With optB88-vdW on rev-vdW-DF2 geometries, we obtain for an ordered monolayer of the sulfonic acid C12H26O3S (R-SO3H → RSO3* + ½ H2, R = dodecyl) on adsorbate-free Cu(100) surface (surface density 3.94 molecules per nm², 1 in each cell) (remark: not checked against measurements; noisy by about 0.05 eV) a substrate work function before coating of 4.84 eV.